Relaxed structures from a DFT study of an O vacancy near the interface of SiO2 on the polar faces of Al0.25Ga0.75N

They can include metastable forms and reference structures, such as a clean host or a free molecule. Learned potentials proposed many of the starting structures, and made any amorphous part.

A periodic cell (Al40Ga118H12N150O145Si66), relaxed in HSE06:
531
Lattice="11.0371 11.4701 0 -11.9201 11.4701 0 0.8757 -0.6175 24.9292" pbc="T T T"
N -2.985 7.184 0.492
N -9.175 8.836 0.45
N 2.287 8.845 0.48
N -3.443 18.667 0.492
N 4.592 11.01 0.641
N -6.858 11.067 0.599
N -2.08 4.154 0.684
N 3.305 5.753 0.71
N 0.157 6.451 0.712
N -6.055 7.927 0.694
N 5.427 7.971 0.74
N -2.524 15.647 0.696
N 5.798 16.346 0.739
N 2.853 17.179 0.728
N -0.28 17.92 0.716
N 1.038 3.404 0.849
N -5.687 16.379 0.753
N -1.165 21.042 0.848
N -1.102 1.137 0.934
N -0.729 9.573 0.852
N -3.699 10.328 0.854
N 7.795 10.328 0.866
N -10.038 11.888 0.877
N 1.429 11.886 0.878
N -1.557 12.62 0.937
N -4.702 13.386 0.877
N 6.773 13.356 0.86
N 0.589 14.868 0.861
N -7.788 14.175 0.955
N 3.687 14.151 0.955
Ga -3.456 5.405 1.243
Ga -1.188 7.719 1.238
Ga -7.381 9.299 1.219
Ga -1.63 19.189 1.233
Ga -0.33 4.702 1.337
Ga 1.912 7.042 1.28
Ga -4.261 8.515 1.31
Ga 7.224 8.527 1.342
Ga 4.069 9.295 1.304
Al -10.424 10.067 1.286
Al 1.044 10.071 1.299
Ga 6.32 11.539 1.333
Ga -8.175 12.326 1.32
Ga 3.302 12.298 1.316
Ga -0.767 16.175 1.349
Ga -3.898 16.895 1.26
Ga 1.484 18.499 1.272
Ga 2.794 3.998 1.41
Al 5.024 6.2 1.379
Al -1.996 10.867 1.439
Ga -5.129 11.563 1.356
Ga -2.914 13.878 1.414
Ga 8.558 13.858 1.399
Ga 2.348 15.435 1.434
Al 4.582 17.631 1.373
Al 0.596 1.664 1.462
Al 9.49 10.863 1.45
Al 0.146 13.129 1.465
Ga 5.462 14.628 1.501
Ga -6.015 14.655 1.505
N -3.446 5.453 3.236
N -1.208 7.726 3.216
N -7.371 9.231 3.22
N 1.097 9.987 3.215
N -3.887 16.93 3.247
N -1.647 19.196 3.213
N 0.663 21.456 3.202
N 0.628 1.652 3.323
N 2.808 4.011 3.35
N -0.313 4.695 3.283
N 5.006 6.227 3.284
N 1.966 7.018 3.265
N -4.32 8.489 3.258
N 7.162 8.492 3.281
N 4.096 9.221 3.279
N -2.038 10.802 3.312
N 9.447 10.801 3.319
N -5.148 11.566 3.305
N 6.328 11.559 3.3
N -8.193 12.332 3.289
N 3.28 12.327 3.297
N 0.181 13.119 3.328
N 8.528 13.878 3.344
N -0.752 16.167 3.292
N 4.566 17.689 3.276
N 1.532 18.487 3.258
N -2.95 13.885 3.356
N -6.012 14.685 3.415
N 5.465 14.675 3.412
N 2.365 15.47 3.366
Ga 1.032 3.447 3.939
Ga -2.092 4.212 3.918
Al 3.261 5.758 3.911
Ga 0.159 6.485 3.876
Ga -2.969 7.224 3.891
Al -6.056 7.989 3.862
Al 5.424 7.99 3.886
Al 2.371 8.76 3.907
Ga -0.703 9.506 3.865
Ga -3.821 10.279 3.914
Ga 7.658 10.287 3.92
Ga -6.906 11.024 3.917
Ga 4.572 11.028 3.928
Ga -9.97 11.803 3.874
Ga 1.506 11.803 3.882
Ga -1.599 12.601 3.929
Ga 9.882 12.603 3.926
Ga -7.801 14.136 3.942
Ga 3.678 14.125 3.949
Ga 0.587 14.911 3.949
Ga -2.531 15.688 3.928
Al 5.878 16.446 3.916
Al -5.602 16.455 3.924
Al 2.822 17.221 3.908
Ga -0.276 17.958 3.875
Ga -3.404 18.699 3.903
Al 1.944 20.232 3.882
Ga -1.136 20.975 3.862
Ga 6.765 13.341 3.963
Ga -4.713 13.35 3.969
N 3.233 5.761 5.814
N -2.958 7.249 5.845
N -6.064 8.028 5.774
N 5.417 8.027 5.792
N 2.397 8.74 5.827
N -0.708 9.516 5.812
N -9.982 11.814 5.819
N 1.494 11.813 5.828
N -5.595 16.448 5.819
N 5.883 16.445 5.813
N 2.792 17.229 5.811
N -0.254 17.926 5.849
N 1.964 20.212 5.809
N -1.144 20.985 5.81
N 0.996 3.45 5.871
N -2.039 4.217 5.866
N 0.183 6.455 5.85
N -3.857 10.312 5.872
N 7.623 10.315 5.877
N -6.881 11.011 5.882
N 4.597 11.013 5.893
N -1.603 12.586 5.864
N 9.878 12.588 5.86
N -4.731 13.313 5.904
N 6.749 13.312 5.901
N -7.807 14.125 5.882
N 3.672 14.122 5.889
N 0.553 14.918 5.879
N -2.479 15.689 5.873
N -3.395 18.72 5.853
Al -0.298 4.699 6.446
Al 1.924 6.983 6.425
Al -7.334 9.256 6.445
Ga -2.051 10.785 6.445
Ga 9.432 10.786 6.441
Al 1.488 18.455 6.418
Ga 0.616 21.505 6.448
Ga 0.617 1.628 6.462
Ga 2.78 3.963 6.451
Ga -3.401 5.466 6.511
Ga 5.011 6.25 6.504
Ga -1.179 7.746 6.456
Ga -4.305 8.509 6.492
Ga 7.177 8.512 6.498
Al 4.141 9.257 6.452
Ga 1.05 10.036 6.457
Al -5.156 11.56 6.48
Al 6.323 11.562 6.484
Ga -8.221 12.315 6.472
Ga 3.255 12.315 6.48
Ga 0.173 13.096 6.47
Ga -2.94 13.871 6.454
Ga 8.538 13.871 6.451
Ga -6.025 14.661 6.485
Ga 5.455 14.66 6.485
Ga 2.34 15.432 6.454
Al -0.736 16.17 6.451
Ga -3.841 16.938 6.516
Ga 4.571 17.72 6.497
Ga -1.614 19.217 6.457
N -0.296 4.668 8.33
N 1.929 6.961 8.328
N -0.736 16.139 8.335
N 1.491 18.433 8.323
N 0.65 1.58 8.406
N 2.811 3.921 8.386
N -1.204 7.771 8.403
N -7.298 9.231 8.36
N 4.178 9.233 8.365
N -10.411 10.095 8.414
N 1.063 10.095 8.421
N -2.042 10.769 8.381
N 9.44 10.77 8.377
N -5.16 11.579 8.376
N 6.319 11.58 8.379
N -8.246 12.356 8.427
N 3.23 12.357 8.436
N 0.206 13.05 8.413
N -2.943 13.856 8.373
N 8.535 13.856 8.37
N -6.054 14.7 8.439
N 5.424 14.7 8.44
N 2.37 15.391 8.39
N -1.642 19.242 8.402
N -3.444 5.445 8.464
N 5.062 6.247 8.496
N -4.345 8.482 8.458
N 7.136 8.483 8.461
N -3.884 16.915 8.467
N 4.621 17.717 8.492
Ga 0.115 6.463 8.932
Ga 2.381 8.763 8.909
Al -7.803 14.148 8.934
Al 3.676 14.149 8.939
Ga -0.322 17.934 8.932
Ga 1.943 20.233 8.907
Ga 1.033 3.393 9.025
Ga -2.063 4.166 9.01
Ga 3.278 5.684 9.027
Ga -3.822 10.283 8.996
Ga 7.659 10.285 8.993
Ga -6.916 11.04 9.018
Ga 4.562 11.042 9.02
Al -9.964 11.841 9.032
Al 1.512 11.841 9.039
Ga -1.612 12.573 8.966
Ga 9.869 12.574 8.961
Ga -4.712 13.38 9.017
Ga 6.766 13.382 9.018
Ga 0.592 14.862 9.031
Ga -2.503 15.636 9.012
Ga 2.838 17.155 9.027
Ga -2.967 7.24 9.099
Al -6.055 8.007 9.148
Al 5.424 8.009 9.147
Ga -0.705 9.537 9.069
Al -5.599 16.422 9.133
Al 5.879 16.422 9.133
Ga -3.405 18.71 9.099
Ga -1.144 21.009 9.063
N 2.359 8.688 10.846
N -7.832 14.193 10.771
N 3.646 14.194 10.778
N 1.919 20.16 10.844
N -2.044 4.105 10.921
N 0.155 6.486 10.855
N -3.785 10.29 10.913
N 7.696 10.292 10.909
N -1.621 12.585 10.869
N 9.86 12.587 10.864
N -2.484 15.573 10.923
N -0.284 17.957 10.855
N 0.993 3.31 10.969
N 3.205 5.723 11.01
N -2.944 7.24 11.04
N -6.947 11.018 11.008
N 4.531 11.021 11.01
N -9.929 11.856 10.985
N 1.547 11.855 10.99
N -4.665 13.382 10.966
N 6.814 13.384 10.966
N 0.553 14.778 10.976
N 2.764 17.193 11.013
N -3.383 18.708 11.039
N -6.135 8.075 11.143
N 5.344 8.078 11.138
N -0.655 9.577 11.069
N -5.604 16.4 11.095
N 5.874 16.399 11.096
N -1.096 21.048 11.061
Al 1.876 6.952 11.16
Al 1.436 18.424 11.164
Al 0.55 1.542 11.539
Ga -0.28 4.671 11.512
Ga -10.309 10.048 11.536
Ga -2.047 10.832 11.532
Ga 9.434 10.832 11.527
Ga -5.127 11.581 11.514
Ga 6.353 11.582 11.509
Ga -8.119 12.465 11.477
Ga 3.355 12.464 11.477
Al 0.106 13.009 11.546
Al -2.896 13.838 11.543
Al 8.583 13.838 11.539
Ga -0.72 16.142 11.513
Ga 2.748 3.89 11.64
Ga 1.171 10.047 11.551
Ga -6.098 14.549 11.571
Ga 5.38 14.549 11.58
Ga 2.307 15.361 11.649
Ga -3.316 5.405 11.659
Ga -1.148 7.736 11.731
Ga -4.259 8.541 11.678
Ga 7.221 8.54 11.669
Al -7.536 9.33 11.659
Al 3.942 9.332 11.653
Ga -3.756 16.874 11.66
Ga -1.587 19.207 11.728
Ga 4.974 6.216 11.793
Ga 4.533 17.682 11.803
O -6.84 13.462 13.028
O 4.642 13.469 13.041
O -8.761 9.696 13.117
O 2.699 9.714 13.109
O 0.245 0.956 13.156
H 2.801 3.775 13.163
O -0.095 5.137 13.249
H -0.937 7.846 13.249
O -0.205 12.417 13.16
O -2.601 13.605 13.235
O 8.88 13.605 13.23
H 2.361 15.254 13.174
O -0.532 16.615 13.248
H -1.373 19.322 13.246
O -4.984 11.394 13.283
O 6.508 11.396 13.277
O -2.78 5.252 13.374
O -3.946 8.919 13.444
O 7.547 8.916 13.432
O -3.217 16.713 13.374
O 4.98 6.055 13.62
O 4.538 17.495 13.632
O -2.395 11.044 13.715
O 9.098 11.042 13.698
Si -1.618 12.553 13.941
Si 9.867 12.555 13.932
Si -3.976 10.411 14.029
Si 7.519 10.408 14.014
Si -1.392 5.229 14.184
Si -1.829 16.699 14.184
Si -6.711 13.733 14.639
O 3.273 7.685 14.665
Si -8.454 9.246 14.696
Si 3.021 9.268 14.688
Si 4.778 13.732 14.654
O 2.849 19.136 14.668
O -5.537 14.873 14.784
O 5.953 14.87 14.797
O -7.076 10.021 14.95
O 4.415 10.028 14.908
Si 4.144 6.346 14.965
Si 3.717 17.799 14.984
O -8.184 14.17 15.145
O -1.307 3.993 15.218
O 3.007 5.211 15.227
O -1.378 6.538 15.174
O 3.309 14.163 15.178
O -1.732 15.467 15.219
O -1.827 18.01 15.171
O 2.585 16.668 15.283
O -0.841 1.45 15.469
O 6.956 10.47 15.538
O -1.28 12.923 15.474
O -4.543 10.479 15.554
O -6.308 12.473 15.552
O 5.187 12.464 15.557
O 1.165 3.22 15.678
O 0.735 14.684 15.709
Si 2.695 3.735 15.814
O -9.586 9.507 15.824
O 1.907 9.554 15.826
Si 5.408 10.896 15.838
O -3.709 5.569 15.909
Si -6.089 10.91 15.864
Si 2.268 15.19 15.862
O -4.163 17.039 15.896
Si -0.4 2.938 15.999
Si -0.835 14.409 16.009
Si -4.791 15.526 16.073
Si 6.698 15.526 16.085
O -6.405 6.55 16.347
Si -2.515 6.648 16.298
O 5.054 6.55 16.332
Si -2.969 18.116 16.289
O -2.817 8.245 16.541
O 8.641 8.24 16.534
O -0.535 9.639 16.66
O -3.769 14.467 16.736
O 7.717 14.464 16.749
O -0.984 21.073 16.666
Si 0.994 9.393 17.173
O -5.978 15.719 17.162
O 5.51 15.716 17.173
Si 0.544 20.811 17.173
O 4.957 10.516 17.334
O 2.978 3.787 17.382
Si -1.982 9.375 17.365
Si 9.483 9.361 17.363
O -6.551 10.575 17.366
O 2.535 15.222 17.436
O -0.836 3.031 17.568
O -2.852 10.72 17.643
O 8.628 10.716 17.64
O -1.288 14.506 17.572
Si 5.598 5.745 17.666
O -1.992 6.156 17.749
Si 5.17 17.212 17.682
O -2.449 17.622 17.741
O 1.115 7.944 17.936
O 0.661 19.356 17.932
Si -2.386 2.946 18.081
Si -2.841 14.419 18.073
O -10.027 10.49 18.239
O 1.454 10.543 18.24
O -4.537 6.256 18.507
O 6.926 6.262 18.494
Si 3.136 4.599 18.744
O 4.396 5.621 18.728
O 3.969 17.08 18.744
Si 2.729 16.034 18.797
Si -3.024 5.758 18.933
O -1.569 8.908 18.863
Si -6.522 11.002 18.922
Si 4.961 10.979 18.877
O -3.037 13.042 18.87
O 8.455 13.037 18.875
Si -3.484 17.228 18.922
O -2.04 20.356 18.862
O 1.838 5.535 18.976
Si -3.427 11.49 18.971
Si 8.049 11.489 18.965
O 4.061 12.32 19.031
O -2.865 4.146 19.075
O -7.4 12.354 19.129
O -3.33 15.617 19.066
O 1.425 16.965 19.051
O -4.994 11.368 19.205
O 6.477 11.377 19.189
Si 1.409 7.06 19.291
Si 0.963 18.495 19.304
O 3.392 3.414 19.797
O -7.02 9.72 19.804
O 4.471 9.709 19.784
Si -10.22 11.071 19.752
Si 1.278 11.089 19.77
O 3.05 14.853 19.849
O 2.118 1.149 19.941
O 2.643 7.781 20.045
O 1.728 12.623 19.998
O 2.18 19.262 20.037
Si -8.328 13.31 20.07
Si 3.232 13.263 20.077
Si -1.489 9.841 20.194
Si 9.969 9.825 20.188
O -0.255 10.872 20.191
O 11.204 10.852 20.171
O -2.543 6.484 20.288
O 0.124 6.887 20.284
O -2.781 10.784 20.279
O 8.676 10.769 20.276
O -3.006 17.951 20.281
O -0.334 18.334 20.288
Si -8.2 9.093 20.728
Si 3.298 9.091 20.724
O -9.328 10.246 20.812
O 2.162 10.228 20.809
Si -1.27 7.124 21.061
Si -1.731 18.583 21.058
O -1.404 8.716 21.329
O -1.862 20.176 21.327
O 4.067 13.18 21.448
O -7.6 13.361 21.507
O -6.105 11.25 22.109
O 5.334 10.978 22.226
O -7.831 8.662 22.257
O 3.695 8.663 22.257
O -1.369 6.47 22.573
Si 4.892 12.46 22.63
Si -6.68 12.652 22.603
O -1.852 17.947 22.573
O 5.388 4.335 23.183
O -5.338 8.639 23.187
O 0.013 4.292 23.302
O 2.798 4.799 23.324
O 1.575 7.337 23.255
O 6.063 13.326 23.342
O 4.91 15.596 23.267
O -0.449 15.782 23.293
O 1.122 18.786 23.258
O -1.255 1.925 23.377
O -2.7 4.083 23.381
O -4.061 6.27 23.398
O 7.333 6.371 23.397
O -1.729 13.429 23.395
O -5.525 13.482 23.38
O -3.146 15.653 23.416
O 2.326 16.171 23.352
O 1.556 0.875 23.514
Ga 5.995 9.892 23.513
Ga -5.46 10.378 23.54
O 1.109 12.347 23.523
O 4.269 18.046 23.536
O 4.69 6.756 23.58
O -2.734 8.35 23.572
O 8.673 8.344 23.563
Si 2.73 8.384 23.574
O -1.147 10.38 23.638
O 10.289 10.378 23.615
O 7.628 10.759 23.592
O -3.72 10.919 23.595
Si 2.262 19.853 23.564
Ga 1.204 5.593 23.685
Si -2.514 6.765 23.682
O -9.467 9.866 23.689
O 2.045 9.869 23.674
O -7.786 12.123 23.744
O 3.693 12.132 23.747
Ga 6.585 15.11 23.711
Ga -4.918 15.247 23.731
Ga 0.77 17.045 23.693
Si -3.002 18.222 23.682
Si -1.262 3.467 23.796
Si 4.24 5.189 23.836
Si -5.316 7.23 23.846
Si -1.72 14.973 23.811
Ga -0.188 0.599 23.887
Si 6.149 7.449 23.884
Ga -0.645 12.095 23.886
Si 3.782 16.522 23.857
Si -2.612 9.872 24.016
Si 8.844 9.857 24.029
Si 2.287 11.42 24.049
Si -9.195 11.416 24.05
H 1.934 2.758 24.756
H 0.102 9.053 24.761
H -3.858 12.74 24.783
H 7.574 12.709 24.766
H 1.496 14.228 24.767
H -0.341 20.521 24.758
H -6.804 13.587 24.873
H 4.629 13.566 24.87
